DFT results

When BeHg2Se2Te [P3m1, #156] is calculated with PBEsol, the density ρ is 7.267 g/cm³, the average nearest-neighbor distance ⟨d_NN⟩ is 2.462 angstrom, the unit-cell edge length a is 4.204 angstrom, the lattice parameter c is 10.39 angstrom and the ⟨d_NN⟩ (Hg site, 4-fold coordination) is 2.657 angstrom.
We ran r2SCAN+D3(BJ) on ZrTeBrI [R3m, #160] and found that its density ρ is 5.368 g/cm³, its average nearest-neighbor distance ⟨d_NN⟩ is 2.966 angstrom, its unit-cell edge length a is 4.599 angstrom, its lattice parameter c is 21.56 angstrom and its ⟨d_NN⟩ (Br site, 3-fold coordination) is 2.660 angstrom.